Li₂RaSnSe₄ (space group I4̄2m), (100) surface plane, 7.1 Å film by r2SCAN meta-GGA => VBM depth below vacuum 6.15 eV
Cu₂SiS₃ (space group Imm2), (010) surface plane, 10.8 Å film by r2SCAN meta-GGA => VBM depth below vacuum 4.76 eV
Ga2AlAs3 (space group Cc), (010) surface, 3.5 Å film by HISS+SOC => VBM depth below vacuum 6.12 eV
CsVMo2O8 (space group P-3m1), (10-10) surface, 14.7 Å film by HSE06 hybrid DFT => VBM depth below vacuum 5.44 eV
LaInOSe₂ (space group P4/nmm), (100) surface plane, 6.1 Å film by HSE06 hybrid DFT => VBM depth below vacuum 4.73 eV
Cu₂O (space group Cmcm), (100) surface plane, 7.4 Å film by GGA-PBEsol => VBM depth below vacuum 5.34 eV; vs expt.: Cu2O (Pn-3m): ionisation energy = 5.4 eV
CsNaCd₂Sb₂ (space group P3̄m1), (112̄0) surface plane, 9.7 Å film by GGA-PBEsol => VBM depth below vacuum 3.55 eV
SrAl₂As₂ (space group P6₃/mmc), (112̄0) surface plane, 8.0 Å film by vdW-DF2 => VBM depth below vacuum 3.81 eV
In₂PbF₄ (space group I4/mmm), two-dimensional crystal, 1 layer by r2SCAN+rVV10 => VBM depth below vacuum 5.52 eV
InAl2P3 (space group Cc), (010) surface, 11.9 Å film by WC => VBM depth below vacuum 5.39 eV
KBS₂ (space group R3̄c), (112̄0) surface plane, 7.8 Å film by HSE06 hybrid DFT => VBM depth below vacuum 4.71 eV
SrN6 (space group Fddd), (010) surface, 14.4 Å film by TPSS => VBM depth below vacuum 5.62 eV
Sn3Se3S, sheet by N12-SX => VBM depth below vacuum 5.01 eV
InAlTe₃ (space group Cc), (010) surface plane, 19.3 Å film by r2SCAN meta-GGA => VBM depth below vacuum 5.25 eV
InSiS3 (space group P-31m), sheet, 3 layers by HSE12s => VBM depth below vacuum 6.91 eV
In3Al2N2P3 (space group R3m), (11-20) surface, 3.8 Å film by GGA-PBEsol => VBM depth below vacuum 5.62 eV